Calculated properties

Cd-substituted GaAs (F-43m, 3.7% Cd occupancy on the Ga site, 8.1×10²⁰ cm⁻³), periodic array of neutral dopants, at the undoped r2SCAN lattice, no spin-orbit coupling by HSE06 on r2SCAN geometries (remark: not checked against measurements) -> Fermi level below the valence band edge (undoped host with as many holes in rigid bands) 0.255 eV, density of states at the Fermi level (undoped host with as many holes in rigid bands) 5e+21 per eV per cm³
Ge-substituted GaAs (F-43m, 1.56% Ge occupancy on the As site, 3.4×10²⁰ cm⁻³), periodic array of neutral dopants, at the undoped r2SCAN lattice, no spin-orbit coupling by r2SCAN (remark: not checked against measurements) -> Fermi level below the valence band edge (undoped host with as many holes in rigid bands) 0.143 eV, density of states at the Fermi level (undoped host with as many holes in rigid bands) 3.7e+21 per eV per cm³
2H-stacked WS2 (P63/mmc) in which niobium substitutes for 4.17% of the tungsten atoms (impurity density 7.7×10²⁰ cm⁻³), bulk layered crystal, periodic array of neutral dopants, at the undoped r2SCAN+rVV10 lattice, no spin-orbit coupling by r2SCAN on r2SCAN+rVV10 geometries (remark: not checked against measurements) -> Fermi level below the valence band edge (undoped host with as many holes in rigid bands) 0.424 eV, density of states at the Fermi level (undoped host with as many holes in rigid bands) 3.1e+21 per eV per cm³
2H-stacked WS2 (P63/mmc) in which arsenic substitutes for 1.56% of the sulfur atoms (impurity density 5.7×10²⁰ cm⁻³), bulk layered crystal, periodic array of neutral dopants, at the undoped r2SCAN+rVV10 lattice, no spin-orbit coupling by HSE06 on r2SCAN+rVV10 geometries (remark: not checked against measurements) -> Fermi level below the valence band edge (undoped host with as many holes in jellium) 0.395 eV
InP (F-43m) with Cd on 6.25% of the In sites (1.2×10²¹ cm⁻³), periodic array of neutral dopants, at the undoped r2SCAN+rVV10 lattice, no spin-orbit coupling by HSE06 on r2SCAN geometries (remark: not checked against measurements) -> Fermi level below the valence band edge (undoped host with as many holes in rigid bands) 0.284 eV, density of states at the Fermi level (undoped host with as many holes in rigid bands) 6.8e+21 per eV per cm³
B-substituted SiGe (F-43m, Ge-site dopant fraction 6.25%, dopant concentration 1.5×10²¹ cm⁻³), ordered alloy, periodic array of neutral dopants, at the undoped r2SCAN lattice, no spin-orbit coupling by r2SCAN (remark: not checked against measurements) -> Fermi level below the valence band edge (undoped host with as many holes in jellium) 0.448 eV
Fd-3m Si_(1−x)In_x with x = 1.85% (9.2×10²⁰ substitutional In atoms per cm³), periodic array of neutral dopants, at the undoped r2SCAN lattice, no spin-orbit coupling by TASK on r2SCAN geometries (remark: not checked against measurements; the Fermi level is uncertain) -> Fermi level below the valence band edge 0.326 eV, Fermi level below the conduction band edge 1.096 eV
SiGe (F-43m) with B on 1.56% of the Ge sites (3.7×10²⁰ cm⁻³), ordered alloy, periodic array of neutral dopants, at the undoped r2SCAN lattice, no spin-orbit coupling by r2SCAN (remark: not checked against measurements) -> Fermi level below the valence band edge (undoped host with as many holes in rigid bands) 0.190 eV, density of states at the Fermi level (undoped host with as many holes in rigid bands) 3e+21 per eV per cm³
Fd-3m Ge_(1−x)Al_x with x = 1.56% (6.8×10²⁰ substitutional Al atoms per cm³), periodic array of neutral dopants, at the undoped r2SCAN lattice, no spin-orbit coupling, conduction band edge taken at L by HSE06 on r2SCAN geometries (remark: not checked against measurements) -> Fermi level below the valence band edge (undoped host with as many holes in rigid bands) 0.322 eV, density of states at the Fermi level (undoped host with as many holes in rigid bands) 3.4e+21 per eV per cm³
GaAs (F-43m) with C on 3.7% of the As sites (8.1×10²⁰ cm⁻³), periodic array of neutral dopants, at the undoped r2SCAN lattice, no spin-orbit coupling by r2SCAN (remark: not checked against measurements) -> Fermi level below the valence band edge (undoped host with as many holes in jellium) 0.251 eV
Mg-substituted InAs (F-43m, 3.7% Mg occupancy on the In site, 6.6×10²⁰ cm⁻³), periodic array of neutral dopants, at the undoped r2SCAN+rVV10 lattice, no spin-orbit coupling by TASK on r2SCAN geometries (remark: not checked against measurements) -> Fermi level below the valence band edge (undoped host with as many holes in rigid bands) 0.210 eV, density of states at the Fermi level (undoped host with as many holes in rigid bands) 4.9e+21 per eV per cm³
GaAs (F-43m) with Cd on 6.25% of the Ga sites (1.4×10²¹ cm⁻³), periodic array of neutral dopants, at the undoped r2SCAN lattice, no spin-orbit coupling by HSE06 on r2SCAN geometries (remark: not checked against measurements) -> Fermi level below the valence band edge (undoped host with as many holes in rigid bands) 0.354 eV, density of states at the Fermi level (undoped host with as many holes in rigid bands) 6.2e+21 per eV per cm³